First-principles data

Q: What does HSE06 ΔSCF on r²SCAN+rVV10 geometries give for a C atom (in C4F5; bonded to 2 F and C; one of 2 alike) of reacted hexafluorobutadiene (split into C4F5 (on Hf and O) and F (on Hf)) on HfO2(001) (monoclinic, fluorinated, bridging F: 7.6 nm⁻²) (θ = 0.95 nm⁻²) (remark: not checked against measurements; one of several forms of this termination; the surface is metastable, as it has a lower form; other products may be lower)?
A: The C 1s core-level shift (CLS) from the line of C with bonds to 2 F and to C in gas-phase C4F6 is -0.92 eV.

Task: estimate the r²SCAN+rVV10 result for the reaction Si-O + NH3 → Si-NH2 + H-O of one molecule with one Si-O bond in borosilicate glass with an atomic ratio B:Si = 4:15 (modeled as Si30B8O72) (at one 1.63 Å bond picked for a low transition state and for a low product, with the attacked Si bonded to 4 O, and the leaving O to 1 B and 1 Si at an angle of 137° to the bond) (remark: this method missed its lab check on reaction energies; the glass is a bond-switching model).
Answer: reaction energy relative to the gas-phase molecule and the pristine glass (negative = exothermic) -0.35 eV

Task: estimate the ωB97X-D3(BJ) result for the gas-phase adduct of Sn(CH3)2(OH)2 with H2O preceding protonolysis to Sn(CH3)(OH)3 and CH4 (spin-zero state).
Answer: tin–carbon distance for the bond that the reaction cleaves 2.11 Å, Mayer bond index of the Sn-C bond that the reaction cleaves 1.07, hydrogen–oxygen distance for the bond that the reaction cleaves 0.98 Å, Mayer bond index of the H-O bond that the reaction cleaves 0.95, d(Sn–O) for the bond formed by the reaction 3.21 Å and MBO of the Sn–O bond that forms in the reaction 0.07

Q: What does r²SCAN+rVV10 give for the band of the twist of NH2 bonded to Ru and Si (mixed with the rock of CH3 bonded to C; 2 modes per cell) at the reacting site after the step Ru(dmbd)(CO)3 → Ru(dmbd)(CO)2* + CO (dmbd = 2,3-dimethylbutadiene) on β-Si3N4(0001) surface terminated with 6.0 NH2 and 6.0 NH per nm² (A_cell = 1.5 nm²) (remark: such values missed their lab check in r2SCAN+rVV10; the product may have lower forms)?
A: The harmonic wave number of the lowest-energy mode in the band is 1018 cm^-1 and the highest harmonic frequency in the band is 1022 cm^-1.